Computed values

Calculations on the aqueous equilibrium [Hf(OH)2(H2O)6]²⁺ + HSO4⁻ + H⁺ ⇌ [Hf(SO4)(H2O)7]²⁺ + H2O (ligand, in any protonation state: sulfate) with LC-ωPBE-D3(BJ)/SMD//B3LYP-D4 with no outer waters and a literature proton hydration energy (remark: not checked against measurements, and ωB97M-V/SMD's mean absolute error on binding constants is 8.1 log units) yield a base-10 logarithm of the equilibrium constant at 25 °C of 6.8. With ωB97M-V/SMD//B3LYP-D4 with 12 explicit outer waters, we obtain for the aqueous-phase complexation reaction Ti(OH)$_4$(H$_2$O)$_2$ + C$_6$H$_9$N$_3$O$_2$ ⇌ Ti(C$_6$H$_8$N$_3$O$_2$)(OH)$_3$ + 3 H$_2$O (ligand, in any protonation state: L-histidinate) (remark: not checked against measurements, and ωB97M-V/SMD's mean absolute error on binding constants is 1.8 log units) a base-10 logarithm of the equilibrium constant at 25 °C of 8.0 and a standard free energy of reaction (ΔG°_r, 25 °C) of -45.9 kJ mol⁻¹. Calculations on the aqueous equilibrium [Sb(OH)4]⁻ + C2H5NO2 ⇌ [Sb(C2H4NO2)(OH)3]⁻ + H2O (ligand, in any protonation state: glycinate) with r²SCAN-D4/SMD//B3LYP-D4 with no outer waters (remark: not checked against measurements, and ωB97M-V/SMD's mean absolute error on binding constants is 8.1 log units) yield a base-10 logarithm of the equilibrium constant at 25 °C of 3.7. With ωB97M-V/SMD//B3LYP-D4 with 12 explicit outer waters, we obtain for [Hf(HO$_2$)(O$_2$)(OH)$_3$(H$_2$O)]2- + H$_2$O$_2$ = [Hf(HO$_2$)$_2$(O$_2$)(OH)$_2$]2- + 2 H$_2$O (aqueous) (ligand, in any protonation state: peroxide) (remark: not checked against measurements, and ωB97M-V/SMD's mean absolute error on binding constants is 1.8 log units) a base-10 logarithm of the equilibrium constant at 25 °C of 1.8 and a standard free energy of reaction (ΔG°_r, 25 °C) of -10.4 kJ mol⁻¹. Calculations on the substitution step from [Si(OH)$_4$] + C$_6$H$_6$O to [Si(C$_6$H$_5$O)(OH)$_3$] + H$_2$O in water (ligand, in any protonation state: phenolate) with ωB97M-V/SMD//B3LYP-D4 with 12 explicit outer waters plus a DLPNO-CCSD(T) correction found without them (remark: not checked against measurements, and ωB97M-V/SMD's mean absolute error on binding constants is 1.8 log units) yield a base-10 logarithm of the equilibrium constant at 25 °C of -1.9. Calculations on the aqueous-phase complexation reaction Ti(OH)$_4$(H$_2$O)$_2$ + C$_4$H$_6$O$_6$ ⇌ Ti(C$_4$H$_4$O$_6$)(OH)$_2$(H$_2$O)$_2$ + 2 H$_2$O (ligand, in any protonation state: L-tartrate) with ωB97M-V/SMD//B3LYP-D4 with no outer waters (remark: not checked against measurements, and ωB97M-V/SMD's mean absolute error on binding constants is 8.1 log units) yield a base-10 logarithm of the equilibrium constant at 25 °C of 10.6 and a standard free energy of reaction (ΔG°_r, 25 °C) of -60.8 kJ mol⁻¹. Calculations on the aqueous-phase conversion of [Sb(OH)$_4$]⁻ to [Sb(C$_3$H$_2$O$_4$)(OH)$_2$(H$_2$O)]⁻ by C$_3$H$_4$O$_4$ with release of H$_2$O (ligand, in any protonation state: malonate) with ωB97M-V/C-PCM//B3LYP-D4 with no outer waters (remark: not checked against measurements, and ωB97M-V/SMD's mean absolute error on binding constants is 8.1 log units) yield a base-10 logarithm of the equilibrium constant at 25 °C of 9.6. With ωB97M-V/SMD//B3LYP-D4 with 12 explicit outer waters plus a DLPNO-CCSD(T) correction found without them, we obtain for the conversion of [Si(OH)$_4$] to [Si(C$_2$HO$_4$)(OH)$_3$(H$_2$O)] by uptake of one C$_2$H$_2$O$_4$ molecule in water (ligand, in any protonation state: oxalate) (remark: not checked against measurements, and ωB97M-V/SMD's mean absolute error on binding constants is 1.8 log units) a base-10 logarithm of the equilibrium constant at 25 °C of -6.7. With ωB97M-V/SMD//B3LYP-D4 with 12 explicit outer waters, we obtain for the substitution step from [Si(OH)$_4$] + C$_6$H$_8$O$_7$ to [Si(C$_6$H$_6$O$_7$)(OH)$_2$(H$_2$O)] + H$_2$O in water (ligand, in any protonation state: citrate) (remark: not checked against measurements, and ωB97M-V/SMD's mean absolute error on binding constants is 1.8 log units) a base-10 logarithm of the equilibrium constant at 25 °C of 0.3 and a standard free energy of reaction (ΔG°_r, 25 °C) of -1.6 kJ mol⁻¹. With r²SCAN-D4/SMD//B3LYP-D4 with no outer waters, we obtain for the substitution step from [Sb(OH)$_3$] + C$_4$H$_6$O$_6$ to [Sb(C$_4$H$_4$O$_6$)(OH)(H$_2$O)] + H$_2$O in water (ligand, in any protonation state: L-tartrate) (remark: not checked against measurements, and ωB97M-V/SMD's mean absolute error on binding constants is 8.1 log units) a base-10 logarithm of the equilibrium constant at 25 °C of 2.6. With ωB97M-V/SMD//B3LYP-D4 with 12 explicit outer waters plus a DLPNO-CCSD(T) correction found without them, we obtain for the aqueous-phase complexation reaction Sn(OH)$_4$(H$_2$O)$_2$ + C$_5$H$_8$O$_2$ ⇌ Sn(C$_5$H$_7$O$_2$)(OH)$_3$(H$_2$O) + 2 H$_2$O (ligand, in any protonation state: acetylacetonate) (remark: not checked against measurements, and ωB97M-V/SMD's mean absolute error on binding constants is 1.8 log units) a base-10 logarithm of the equilibrium constant at 25 °C of 3.9. With PBE0-D3(BJ)/SMD//B3LYP-D4 with 12 explicit outer waters, we obtain for the conversion of [Sb(OH)$_3$] to [Sb(C$_4$H$_4$O$_6$)(OH)(H$_2$O)$_2$] by uptake of one C$_4$H$_6$O$_6$ molecule in water (ligand, in any protonation state: L-tartrate) (remark: not checked against measurements, and ωB97M-V/SMD's mean absolute error on binding constants is 1.8 log units) a base-10 logarithm of the equilibrium constant at 25 °C of 4.7. Calculations on the aqueous equilibrium [Ti(OH)4(H2O)2] + C9H7NO ⇌ [Ti(C9H6NO)(OH)3(H2O)] + 2 H2O (ligand, in any protonation state: 8-hydroxyquinolinate) with r²SCAN-D4/SMD//B3LYP-D4 with 12 explicit outer waters (remark: not checked against measurements, and ωB97M-V/SMD's mean absolute error on binding constants is 1.8 log units) yield a base-10 logarithm of the equilibrium constant at 25 °C of 12.4. With ωB97M-V/SMD//B3LYP-D4 with 12 explicit outer waters plus a DLPNO-CCSD(T) correction found without them, we obtain for the aqueous equilibrium [NbO(OH)4(H2O)]⁻ + C6H6O2 ⇌ [NbO(C6H4O2)(OH)2(H2O)]⁻ + 2 H2O (ligand, in any protonation state: catecholate) (remark: not checked against measurements, and ωB97M-V/SMD's mean absolute error on binding constants is 1.8 log units) a base-10 logarithm of the equilibrium constant at 25 °C of 9.6. With r²SCAN-D4/SMD//B3LYP-D4 with no outer waters, we obtain for the aqueous equilibrium [WO2(H3SiO4)(OH)(H2O)2] + H4SiO4 ⇌ [WO2(H3SiO4)2(H2O)2] + H2O (ligand, in any protonation state: silicate) (remark: not checked against measurements, and ωB97M-V/SMD's mean absolute error on binding constants is 8.1 log units) a base-10 logarithm of the equilibrium constant at 25 °C of 0.2. With ωB97M-V/SMD//B3LYP-D4 with 12 explicit outer waters plus a DLPNO-CCSD(T) correction found without them, we obtain for the aqueous equilibrium [SbF3(OH)]⁻ + HF ⇌ [SbF4(H2O)]⁻ (remark: not checked against measurements, and ωB97M-V/SMD's mean absolute error on binding constants is 1.8 log units) a base-10 logarithm of the equilibrium constant at 25 °C of 5.2. With ωB97M-V/SMD//B3LYP-D4 with 12 explicit outer waters plus a DLPNO-CCSD(T) correction found without them, we obtain for the aqueous equilibrium [HfCl(OH)3(H2O)2] + Cl⁻ + H⁺ ⇌ [HfCl2(OH)2(H2O)2] + H2O (remark: not checked against measurements, and ωB97M-V/SMD's mean absolute error on binding constants is 1.8 log units) a base-10 logarithm of the equilibrium constant at 25 °C of 0.9. With LC-ωPBE-D3(BJ)/SMD//B3LYP-D4 with no outer waters, we obtain for the substitution step from [TaF$_3$(OH)$_2$(H$_2$O)] + HF to [TaF$_4$(OH)(H$_2$O)] + H$_2$O in water (remark: not checked against measurements, and ωB97M-V/SMD's mean absolute error on binding constants is 8.1 log units) a base-10 logarithm of the equilibrium constant at 25 °C of 8.9. With PBE0-D3(BJ)/SMD//B3LYP-D4 with 12 explicit outer waters, we obtain for the aqueous equilibrium [Si(C3H3O4)(OH)3(H2O)] + C3H4O4 ⇌ [Si(C3H2O4)(C3H3O4)(OH)(H2O)2] + H2O (ligand, in any protonation state: malonate) (remark: not checked against measurements, and ωB97M-V/SMD's mean absolute error on binding constants is 1.8 log units) a base-10 logarithm of the equilibrium constant at 25 °C of -1.8. With DLPNO-CCSD(T)/CBS//B3LYP-D4 plus ωB97M-V/SMD solvation with no outer waters, we obtain for the formation of [Hf(C$_2$H$_5$NO$_2$)(OH)$_2$(H$_2$O)$_3$]²⁺ from [Hf(OH)$_2$(H$_2$O)$_6$]²⁺ and C$_2$H$_5$NO$_2$ with release of 3 H$_2$O in aqueous solution (ligand, in any protonation state: glycinate) (remark: not checked against measurements, and ωB97M-V/SMD's mean absolute error on binding constants is 8.1 log units) a base-10 logarithm of the equilibrium constant at 25 °C of 10.1. With r²SCAN-D4/SMD//B3LYP-D4 with no outer waters and a literature proton hydration energy, we obtain for the reaction of [Zr(OH)$_4$(H$_2$O)$_2$] with CH$_3$O$_3$S⁻ and H⁺ in water to give [Zr(CH$_3$O$_3$S)(OH)$_3$(H$_2$O)$_2$] and H$_2$O (ligand, in any protonation state: methanesulfonate) (remark: not checked against measurements, and ωB97M-V/SMD's mean absolute error on binding constants is 8.1 log units) a base-10 logarithm of the equilibrium constant at 25 °C of 6.9. With LC-ωPBE-D3(BJ)/SMD//B3LYP-D4 with no outer waters, we obtain for the substitution step from [MoO$_2$(O$_2$)(H$_2$O)$_2$] + H$_2$O$_2$ to [MoO(O$_2$)$_2$(H$_2$O)$_2$] + H$_2$O in water (ligand, in any protonation state: peroxide) (remark: not checked against measurements, and ωB97M-V/SMD's mean absolute error on binding constants is 8.1 log units) a base-10 logarithm of the equilibrium constant at 25 °C of 6.1. With r²SCAN-D4/SMD//B3LYP-D4 with 12 explicit outer waters, we obtain for the aqueous equilibrium [MoOF2(OH)2]⁻ + HF ⇌ [MoOF3(OH)(H2O)]⁻ (remark: not checked against measurements, and ωB97M-V/SMD's mean absolute error on binding constants is 1.8 log units) a base-10 logarithm of the equilibrium constant at 25 °C of 3.1. Calculations on the substitution step from [Ru(OH)$_4$(H$_2$O)$_2$] + NH$_3$ to [Ru(NH$_3$)(OH)$_4$(H$_2$O)] + H$_2$O in water with ωB97M-V/C-PCM//B3LYP-D4 with no outer waters (remark: not checked against measurements, and ωB97M-V/SMD's mean absolute error on binding constants is 8.1 log units) yield a base-10 logarithm of the equilibrium constant at 25 °C of 7.4.